Simulation summary

We ran DFT-PBEsol on the B1 AgCl(001) surface (11.1 Å film) and found that its electron affinity is 4.63 eV. Experiment gives AgCl (Fm-3m) an electron affinity of 3 eV. We ran DFT (LDA) on the (11-20) surface of AlYO3 (P3m1) (8.3 Å film) and found that its electron affinity is 2.20 eV. We ran DFT-PBE on the ordered Si0.5Ge0.5(110) surface (Imm2, no. 44) (6.9 Å film, hydrogen-capped) and found that its electron affinity is 3.48 eV. When the ordered InP0.5Sb0.5(11-20) surface (R3m, no. 160) (8.8 Å film) is calculated with DFT-PBE, the electron affinity is 3.71 eV. When an isolated sheet of Sb2Te3 (R-3m, no. 166) (3 layers) is calculated with r2SCAN+rVV10, the electron affinity is 4.31 eV. When the (11-20) surface of Ga5PAs4 (R3m) (8.1 Å film) is calculated with DFT (LDA), the electron affinity is 4.07 eV. When an isolated sheet of 3R-WS2 (2 layers) is calculated with DFT (LDA) (remark: doubtful), the electron affinity is 4.13 eV. When the chalcopyrite CuInTe2(110) surface (4.4 Å film) is calculated with DFT-PBEsol, the electron affinity is 3.89 eV.